DFT results

At the DFT (r2SCAN) level, BeCd2O3 in Imm2 shows a calculated energy band gap of 0.93 eV.

At the DFT (PBEsol) level, CoAuSn2 in P-3m1 shows a calculated energy band gap of 0.00 eV.

According to DFT (PBEsol), BePbS2 in Pmc21 has a calculated energy band gap of 0.78 eV.

According to PBEsol+SOC, V2AlZn5 in C222 has a calculated energy band gap of 0.00 eV.

At the GW (G0W0@r²SCAN) level, ordered MgS0.25Te0.75 in Pmm2 shows a calculated energy band gap of 3.31 eV.

According to mTASK, KNaNb2O6 in Pm (biaxial ε_∥ = -1.5%, (001) plane) has a calculated energy band gap of 3.08 eV.

At the DFT-LDA level, RuIr2Zn6Pd3 in Cmmm shows a calculated energy band gap of 0.00 eV.

According to r²SCAN+D3(BJ)-ATM, ordered TiS1.25Te0.75 in P3m1 (+2.4% strain along the [11-20] axis, no transverse cell relaxation) has a calculated energy band gap of 0.00 eV.

At the hybrid DFT (HSE06) level, CaMgSe2 in P4/mmm shows a calculated energy band gap of 2.13 eV.

According to r²SCAN0, BiSI in P3m1 has a calculated energy band gap of 3.33 eV. When BiSI (Pnma) is measured, the optical gap is 1.56 eV (light polarised E parallel to c).

According to HSE06+D3, SiSSe in Ima2 (+2% (010) biaxial strain, out-of-plane dimension fixed) has a calculated energy band gap of 3.56 eV.

According to r²SCAN+SOC, Ba3GaN3 in P6_3/m has a calculated energy band gap of 0.63 eV.